The reaction Si-N + HCl → Si-Cl + H-N of one molecule with one Si-N bond in Si-rich hydrogenated amorphous silicon nitride (a-SiN:H, 13 at.% H, Si<sub>52</sub>N<sub>56</sub>H<sub>16</sub> supercell) (at one 1.73 Å bond picked as typical, with the attacked Si bonded to 1 H, 2 N and 1 Si, and the leaving N to 3 Si at angles of 108° and 127° to the bond) was studied in PBE0-D3(BJ) on r²SCAN+rVV10 geometries (remark: barely checked against measurements; the glass is a bond-switching model; probably about 0.2 eV too low, to judge by coupled cluster on molecules; the highest of 2 saddles; the attacked bond doesn't fully break; a higher saddle may lie on the way), where its barrier height ΔE‡ relative to the infinitely separated molecule and glass equals 1.17 eV and its E<sub>a</sub> (from the molecule's lowest state next to the bond) equals 1.67 eV.

The reaction Si-O + HBr → Si-Br + H-O of one molecule with one Si-O bond in amorphous silicon oxycarbide with 9% C and no H (modelled as Si42C10O64) (at one 1.67 Å bond picked for a low product, with the attacked Si bonded to 4 O, and the leaving O to 2 Si at an angle of 133° to the bond) was studied in rev-vdW-DF2 on r²SCAN+rVV10 geometries (remark: barely checked against measurements; the glass is a bond-switching model; probably about 0.2 eV too low, to judge by coupled cluster on molecules), where its barrier height ΔE‡ relative to the infinitely separated molecule and glass equals 0.32 eV and its E<sub>a</sub> (from the molecule's lowest state next to the bond) equals 0.82 eV.